Calculated properties

crystal  case  method  result
aqueous [Ba(C5H7O2)(OH)(H2O)7]  distorted bicapped square antiprismatic, singlet, ligand bound by 2 carbonyl O; ligand, in any protonation state: acetylacetonate  B3LYP-D4/C-PCM with no outer waters  O–H bond length for the most positively charged H 0.970 angstrom; ZPE correction 761.2 kJ/mol; CN(Ba) 10.0
aqueous [Te(C4H2O6)(OH)4]²⁻  octahedral, singlet, ligand bound by 2 alcohol O; ligand, in any protonation state: L-tartrate  B3LYP-D4/C-PCM with no outer waters  O–H bond length for the most positively charged H 0.975 angstrom; ZPE correction 323.5 kJ/mol; CN(Te) 6
[WOCl(OH)4]2- (solvent: water)  geometry: octahedral, multiplicity: 2  B3LYP-D4/C-PCM with no outer waters  O–H bond length for the most positively charged H 0.971 angstrom; ZPE correction 143.1 kJ/mol; CN(W) 6
Pd(C2H8N2)(OH)(H2O)⁺ (aq)  square planar, singlet, ligand bound by 2 amine N; ligand, in any protonation state: ethylenediamine  B3LYP-D4/C-PCM with no outer waters  O–H bond length for the most positively charged H 0.973 angstrom; ZPE correction 405.8 kJ/mol; CN(Pd) 4
aqueous [Ce(C6H5O7)(H2O)5]⁺  dodecahedral, singlet, ligand bound by 1 alcohol O and 2 carboxyl O, protonated at carboxyl O; ligand, in any protonation state: citrate  B3LYP-D4/C-PCM with no outer waters  O–H bond length for the most positively charged H 0.971 angstrom; ZPE correction 621.6 kJ/mol; CN(Ce) 8
Cu(C9H6NO)(H2O)4⁺ (aq)  octahedral, doublet, ligand bound by 1 phenolic O and 1 ring N; ligand, in any protonation state: 8-hydroxyquinolinate  B3LYP-D4/C-PCM with no outer waters  O–H bond length for the most positively charged H 0.972 angstrom; ZPE correction 593.9 kJ/mol; CN(Cu) 6
[Pb(C3H2O4)(OH)(H2O)2]⁻(aq)  distorted seesaw, singlet, ligand bound by 1 carboxyl O; ligand, in any protonation state: malonate  B3LYP-D4/C-PCM with no outer waters  O–H bond length for the most positively charged H 0.970 angstrom; ZPE correction 301.5 kJ/mol; CN(Pb) 4